[r2SCAN meta-GGA] monoclinic hafnium dioxide, nearest-neighbor F_O–In_Hf pair, charge -2, on the O site with 3 Hf at 2.04 to 2.14 Å, atom: Hf with 6 O at 2.00 to 2.33 Å and 1 F at 2.33 Å, 2.2 Å from the defect: net Bader charge on Hf in the ground state = 2.57 e, change in Hf Bader charge relative to the perfect crystal = -0.08 e
[DFT (PBEsol)] SiO2(101) (α-cristobalite, 4.9 single silanols/nm²), band of the symmetric C-H stretch of CH3 bonded to N (4 modes per cell) at the reacting site after the step O-SiMe3* + SiH(NMe2)3 → O-SiH(NMe2)2* + SiMe3(NMe2) (earlier: SiMe3(NMe2) binds at O-H and loses NMe2 as HNMe2), 1.6 nm² cell (remark: such values missed their lab check in r2SCAN+rVV10; the product may have lower forms): intensity-weighted harmonic frequency ΣI_iω_i/ΣI_i = 2900 1/cm